Crystal; Case; Theory; Remark; Result
a-W₂₅O₇₅; point defect Re(W); HSE06; "this method failed its lab check; a learned potential made the glass"; "std. dev. of the +1/0 charge transition level (above VBM, over sites) 0.50 eV; std. dev. of the 0/-1 charge transition level (above VBM, over sites) 0.35 eV"
a-Hf₁₆.₆₇Si₁₆.₆₇O₆₆.₆₇; point defect Mn(Si); HSE06; "this method failed its lab check; a learned potential made the glass"; "std. dev. of the +1/0 charge transition level (above VBM, over sites) 0.39 eV; std. dev. of the 0/-1 charge transition level (above VBM, over sites) 0.60 eV; std. dev. of the -1/-2 charge transition level (above VBM, over sites) 0.65 eV"
a-Ti₃₃.₃₃O₆₆.₆₇; point defect C(Ti); HSE06; "this method failed its lab check; a learned potential made the glass; the carrier often lies away from the defect"; "std. dev. of the +1/0 charge transition level (above VBM, over sites) 0.24 eV; std. dev. of the 0/-1 charge transition level (above VBM, over sites) 0.20 eV; std. dev. of the -1/-2 charge transition level (above VBM, over sites) 0.08 eV"
a-Hf₃₃.₃₃O₆₆.₆₇; point defect Si(O); HSE06; "this method failed its lab check; a learned potential made the glass"; "std. dev. of the +2/+1 charge transition level (above VBM, over sites) 0.27 eV; std. dev. of the +1/0 charge transition level (above VBM, over sites) 0.24 eV; std. dev. of the 0/-1 charge transition level (above VBM, over sites) 0.12 eV; std. dev. of the -1/-2 charge transition level (above VBM, over sites) 0.56 eV; std. dev. of the +2/0 charge transition level (above VBM, over sites) 0.20 eV; std. dev. of the 0/-2 charge transition level (above VBM, over sites) 0.29 eV"